Bi6WO12 [R-3] by G₀W₀@r2SCAN -> calculated fundamental band gap from G₀W₀ 3.45 eV
La16FeO16Se3S8 [Cm] by hybrid DFT (HSE06) -> calculated Eg 1.21 eV
Zn5Al2S8 [I-4m2] by hybrid DFT (HSE06) -> calculated Eg 3.63 eV
stannite CuZn2InS4 [I-42m], (102) surface plane by the study of adsorption in HSE06+D4 (starting from r2SCAN's structures) -> E_ads(O) − E_ads(S) (HSE06+D4) 1.865 eV
Zn4TeSe3 [R3m] by hybrid DFT (HSE06) -> calculated Eg (direct) 1.48 eV
Bi2MgTe4 [R-3m], scheme: MBD-FI, parts: layers by HSE06+TS (on r2SCAN+rVV10's structures) -> HSE06+TS exfoliation energy 17.0 meV/Å^2
Tl5Nb2S4Br9 [Immm], H interstitial defect (H_i) by r2SCAN+rVV10, against HSE06's band edges -> energy separation between the deepest defect level and the nearest band edge 1.17 eV, donor depth below Ec 1.17 eV, acceptor transition level relative to the valence band maximum 1.43 eV, H⁺ interstitial formation energy at the valence band edge 0.62 eV
WCoB [Pnma] by DFT (r2SCAN) -> bulk modulus 357 GPa
α-quartz-type gallium arsenate by an optimally tuned hybrid (PBE-based) -> tuned short-range exact-exchange admixture 30.3 %, WF spread Ω for the orbital used to tune the hybrid 1.74 Å²
Ta5Sb4 [I4/m], (110) surface plane by DFT (r2SCAN) (remark: on (110), with the saddle 0.02 eV below the gas) -> r2SCAN E_act for surface dissociation of H2 (gas-phase initial state) 0 eV
Zr5BN4 [I4/m], slab: large by DFT (r2SCAN) -> E_ads(O) from r2SCAN -1.594 eV
Y2HfO5 [Cmcm] by hybrid DFT (HSE06) -> calculated Eg (direct) 5.94 eV, calculated band gap with SOC 5.79 eV
La3GaC [Pm-3m] by DFT (r2SCAN) -> magnetic moment 0.00 μB/atom
Fe5Pt3 [P4/mmm] by DFT (r2SCAN) -> V/N 13.4 Å^3/atom
Sn4P3 (tetratin triphosphide) [R-3m] by r2SCAN+rVV10 -> shear modulus 43 GPa, Young's modulus (Y) 105 GPa
SrCaO2 [P4/mmm] by EOM-CCSD -> F-centre mean absorption energy ⟨E_abs⟩ (EOM-CCSD) 4.11 eV, lowest F-center absorption energy (EOM-CCSD) 3.74 eV, F-band splitting from EOM-CCSD 1.09 eV